Calculated properties

Sc$_{3}$Al$_{2}$N$_{5}$ (Immm), sheared by +1.5% between the [100] and [001] axes by PET-OMat-S (machine-learned potential) => E(ε) − E(0) 0.700 meV/atom, shear stress τ 1.450 GPa
BiSbSeTe$_{2}$ (P2$_{1}$/m), +0.8% isotropic strain within the (010) plane by SevenNet-0+D3(BJ) (machine-learned potential) => E(ε) − E(0) 0.718 meV/atom, mean in-plane normal stress in the tension-positive convention 0.452 GPa
GaAl$_{2}$B$_{3}$N$_{6}$ (Cm), +0.75% axial strain in the [010] direction by vdW-DF-C09 => E(ε) − E(0) 0.924 meV/atom, uniaxial tensile stress (negative in compression) 4.389 GPa
B1 LiH, -2.4% isotropic strain within the (111) plane by PBEsol => E(ε) − E(0) 3.127 meV/atom, mean in-plane normal stress in the tension-positive convention -2.781 GPa
CdZnO$_{2}$ (P$\bar{4}$m2), +0.5% isotropic strain within the (100) plane by PBE => E(ε) − E(0) 0.313 meV/atom, mean in-plane normal stress in the tension-positive convention 0.797 GPa
SnGeSSe (Pm), +0.75% shear strain between [010] and [100] by rev-vdW-DF2 => E(ε) − E(0) 0.167 meV/atom, shear stress τ 0.297 GPa
Ga$_{2}$TeSe (P$\bar{3}$m1), -2.4% axial strain in the [0001] direction by MACE-MPA-0+D3(BJ) (machine-learned potential) => E(ε) − E(0) 2.242 meV/atom, uniaxial tensile stress (negative in compression) -1.085 GPa
cubic LaAlO$_{3}$, +1.2% isotropic strain within the (111) plane by PBEsol => E(ε) − E(0) 4.184 meV/atom, mean in-plane normal stress in the tension-positive convention 5.418 GPa